{"compound": "Y₆Sc₂Al", "space_group": "P4₂/mnm", "method": "r²SCAN", "energy of formation [eV/atom]": -0.04}
{"compound": "thortveitite-type Mn₂P₂O₇", "method": "r2SCAN+U", "energy of formation [eV/atom]": -2.46}
{"compound": "Sc₃Mg₁₂Ag", "space_group": "P4/mmm", "method": "r²SCAN", "energy of formation [eV/atom]": -0.04}
{"compound": "Gd₂TiO₅", "space_group": "Pnma", "method": "r²SCAN", "energy of formation [eV/atom]": -3.62}
{"compound": "LuFeH₅", "space_group": "Cmcm", "method": "r²SCAN", "energy of formation [eV/atom]": -0.40}
{"compound": "Bi₂SbS₄I", "space_group": "C2/m", "method": "r2SCAN+rVV10", "energy of formation [eV/atom]": -0.38}
{"compound": "KO₂", "space_group": "C2/c", "method": "r²SCAN", "energy of formation [eV/atom]": -0.89, "observed": "KO2 (I4/mmm): formation enthalpy = -285 kJ/mol, or -0.985 eV/atom (298 K)"}
{"compound": "ordered RuSb₁.₅As₀.₅", "space_group": "Pm", "method": "r²SCAN", "energy of formation [eV/atom]": -0.29}